{"compound": "ZnTe", "space_group": "C222", "method": "r²SCAN", "cell parameter a [angstrom]": 4.299, "lattice constant b [angstrom]": 7.445, "cell length c [angstrom]": 9.716, "mass density [g/cm3]": 6.183, "⟨d_NN⟩ [angstrom]": 2.691, "average distance d_avg from Te to the 4 nearest atoms [angstrom]": 2.691, "experiment": "ZnTe (cubic, F-43m): density 5.51 g/cm³ (298 K)"}
{"compound": "Ti3Mo13", "space_group": "Amm2", "method": "r²SCAN", "cell parameter a [angstrom]": 6.296, "lattice constant b [angstrom]": 8.892, "cell length c [angstrom]": 8.918}
{"compound": "Pd7Au", "space_group": "Fm-3m", "system": "Li(Pd) (next to 2 Au and 10 Pd), 1 in 28", "method": "GGA-PBEsol", "cell parameter a [angstrom]": 7.793, "mean dopant-site bond length (CN = 12) [angstrom]": 2.727, "per-atom volume change ΔV/V_0 [%]": -0.508}
{"compound": "rhombohedral Bi2Se3", "system": "Sc(Bi), 1 in 14", "method": "r2SCAN+rVV10", "cell parameter a [angstrom]": 4.125, "cell length c [angstrom]": 29.28, "mean dopant-site bond length (CN = 6) [angstrom]": 2.757, "per-atom volume change ΔV/V_0 [%]": -0.971}
{"compound": "Hf3Zr2C4N", "space_group": "R-3m", "method": "r²SCAN", "cell parameter a [angstrom]": 3.288, "cell length c [angstrom]": 40.19}
{"compound": "La3YNi8", "space_group": "Cm", "method": "r²SCAN", "cell parameter a [angstrom]": 8.897, "lattice constant b [angstrom]": 5.136, "cell length c [angstrom]": 8.900}
{"compound": "YB6", "space_group": "Pm-3m", "system": "Se(B), 1 in 24", "method": "GGA-PBEsol", "cell parameter a [angstrom]": 4.167, "mean dopant-site bond length (CN = 5) [angstrom]": 2.279, "per-atom volume change ΔV/V_0 [%]": 5.775}
{"compound": "Ge4SeTe3", "space_group": "Pm", "system": "Br(Se), 1 in 4", "method": "r²SCAN", "cell parameter a [angstrom]": 4.374, "lattice constant b [angstrom]": 8.292, "cell length c [angstrom]": 6.019, "mean dopant-site bond length (CN = 3) [angstrom]": 2.990, "per-atom volume change ΔV/V_0 [%]": 0.759}
{"compound": "KAgF4", "space_group": "I4/mcm", "system": "O(F), 3.12% O", "method": "HSE", "cell parameter a [angstrom]": 6.011, "cell length c [angstrom]": 11.58, "average distance from the dopant atom to the nearest neighboring atom [angstrom]": 1.885, "per-atom volume change ΔV/V_0 [%]": 0.510}
{"compound": "Hf4Zr2C3N3", "space_group": "Pmm2", "method": "r²SCAN", "cell parameter a [angstrom]": 3.258, "lattice constant b [angstrom]": 4.603, "cell length c [angstrom]": 9.775}
{"compound": "BaY2O4", "space_group": "Fd-3m", "method": "HSE", "cell parameter a [angstrom]": 9.933, "mass density [g/cm3]": 5.139, "⟨d_NN⟩ [angstrom]": 2.327, "average distance d_avg from Ba to the 4 nearest atoms [angstrom]": 2.502}
{"compound": "Mn5NiS8", "space_group": "I-4m2", "system": "Co(Mn) (6-fold site), 1 in 10", "method": "GGA-PBEsol", "cell parameter a [angstrom]": 6.691, "cell length c [angstrom]": 9.460, "mean dopant-site bond length (CN = 6) [angstrom]": 2.251, "per-atom volume change ΔV/V_0 [%]": -0.696}
{"compound": "Ga8P5Sb3", "space_group": "R3", "method": "r²SCAN", "cell parameter a [angstrom]": 9.900, "cell length c [angstrom]": 12.16}
{"compound": "Sc2HfInC", "space_group": "P4/mmm", "method": "r²SCAN", "cell parameter a [angstrom]": 4.530, "cell length c [angstrom]": 4.505}
{"compound": "Rh3Cu", "space_group": "I4/mmm", "system": "Ag(Cu), 10% Ag", "method": "r²SCAN", "cell parameter a [angstrom]": 3.761, "cell length c [angstrom]": 15.17, "mean dopant-site bond length (CN = 12) [angstrom]": 2.717, "per-atom volume change ΔV/V_0 [%]": 0.956}
{"compound": "Ni3Au2CuSn6", "space_group": "P-31m", "method": "r²SCAN", "cell parameter a [angstrom]": 7.088, "cell length c [angstrom]": 5.238, "mass density [g/cm3]": 9.807, "⟨d_NN⟩ [angstrom]": 2.596, "separation of the closest pair of atoms [angstrom]": 2.581}
{"compound": "SbSI", "space_group": "C2/m", "method": "r2SCAN+D3(BJ)", "cell parameter a [angstrom]": 12.69, "lattice constant b [angstrom]": 4.074, "cell length c [angstrom]": 8.913}
{"compound": "B4 MgSe", "system": "Sb(Se), 1 in 24", "method": "r²SCAN", "cell parameter a [angstrom]": 4.254, "cell length c [angstrom]": 6.796, "mean dopant-site bond length (CN = 4) [angstrom]": 2.794, "per-atom volume change ΔV/V_0 [%]": 1.265}
{"compound": "Ca5Zn3", "space_group": "Fmmm", "system": "Mg(Zn) (site 2 of 3), 1 in 12", "method": "r²SCAN", "cell parameter a [angstrom]": 11.03, "lattice constant b [angstrom]": 11.05, "cell length c [angstrom]": 15.71, "average distance from the dopant atom to the nearest neighboring atom [angstrom]": 2.670, "per-atom volume change ΔV/V_0 [%]": 1.627}
{"compound": "Pd2Cu2Sn", "space_group": "C2/m", "system": "Zn(Pd), 1 in 12", "method": "r²SCAN", "cell parameter a [angstrom]": 8.033, "lattice constant b [angstrom]": 4.071, "cell length c [angstrom]": 5.728, "mean dopant-site bond length (CN = 12) [angstrom]": 2.772, "per-atom volume change ΔV/V_0 [%]": 0.009}
{"compound": "La2Sc2Ge2C", "space_group": "I4/mmm", "method": "r²SCAN", "cell parameter a [angstrom]": 4.496, "cell length c [angstrom]": 16.02, "mass density [g/cm3]": 5.386, "⟨d_NN⟩ [angstrom]": 2.574, "average distance d_avg from C to the 4 nearest atoms [angstrom]": 2.248}
{"compound": "Rh2Al5", "space_group": "P63/mmc", "system": "Ga(Al) (next to 6 Al and 6 Rh), 1 in 20", "method": "r²SCAN", "cell parameter a [angstrom]": 7.900, "cell length c [angstrom]": 7.840, "mean dopant-site bond length (CN = 12) [angstrom]": 2.662, "per-atom volume change ΔV/V_0 [%]": 0.088}
{"compound": "Na3As-type Na3P", "method": "GGA-PBEsol", "cell parameter a [angstrom]": 4.920, "cell length c [angstrom]": 8.763, "mass density [g/cm3]": 1.807, "⟨d_NN⟩ [angstrom]": 2.865, "average distance d_avg from Na to the 9 nearest atoms [angstrom]": 3.118, "experiment": "a = 4.98, c = 8.8 Å (Na3As type), density 1.74 g/cm³ (Na3As type, 298 K)"}
{"compound": "PrPdGa", "space_group": "Pnma", "method": "GGA-PBEsol", "cell parameter a [angstrom]": 6.884, "lattice constant b [angstrom]": 4.472, "cell length c [angstrom]": 7.711, "mass density [g/cm3]": 8.870, "⟨d_NN⟩ [angstrom]": 2.716, "separation of the closest pair of atoms [angstrom]": 2.629}
{"compound": "SiSn", "space_group": "P-3m1", "method": "r²SCAN", "cell parameter a [angstrom]": 4.244, "cell length c [angstrom]": 13.92}
{"compound": "Al4PAsSb2", "space_group": "R3m", "method": "r²SCAN", "cell parameter a [angstrom]": 4.154, "cell length c [angstrom]": 40.85}
{"compound": "MnCo2Sn", "space_group": "Fm-3m", "system": "Ag(Mn), 12.5% Ag", "method": "GGA-PBEsol", "cell parameter a [angstrom]": 5.921, "mean dopant-site bond length (CN = 8) [angstrom]": 2.621, "per-atom volume change ΔV/V_0 [%]": 1.054}
{"compound": "NbMo3Se4Te4", "space_group": "P3m1", "system": "vanadium at the molybdenum position (next to 6 Se), 1 in 9", "method": "r2SCAN+rVV10", "cell parameter a [angstrom]": 3.467, "cell length c [angstrom]": 26.84, "mean dopant-site bond length (CN = 6) [angstrom]": 2.516, "per-atom volume change ΔV/V_0 [%]": -0.590}
{"compound": "Nb4Al2CN", "space_group": "P-3m1", "system": "Sb(Nb) (next to 3 C), 25% Sb", "method": "r²SCAN", "cell parameter a [angstrom]": 3.119, "cell length c [angstrom]": 14.90, "mean dopant-site bond length (CN = 3) [angstrom]": 2.792, "per-atom volume change ΔV/V_0 [%]": 10.29}
{"compound": "Ca3Zn", "space_group": "Pnma", "method": "r²SCAN", "cell parameter a [angstrom]": 7.905, "lattice constant b [angstrom]": 10.15, "cell length c [angstrom]": 6.859, "mass density [g/cm3]": 2.240, "⟨d_NN⟩ [angstrom]": 3.077, "separation of the closest pair of atoms [angstrom]": 3.044, "experiment": "Ca3Zn (Re3B type, Cmcm): density 2.2 g/cm³ (X-ray density, X-ray diffraction)"}
{"compound": "TiAu9", "space_group": "C2/m", "method": "r²SCAN", "cell parameter a [angstrom]": 9.131, "lattice constant b [angstrom]": 4.062, "cell length c [angstrom]": 9.341}
{"compound": "Zr5Ga3", "space_group": "P63/mcm", "system": "Al(Ga), 8.33% Al", "method": "r²SCAN", "cell parameter a [angstrom]": 8.108, "cell length c [angstrom]": 5.747, "mean dopant-site bond length (CN = 11) [angstrom]": 3.003, "per-atom volume change ΔV/V_0 [%]": 0.257}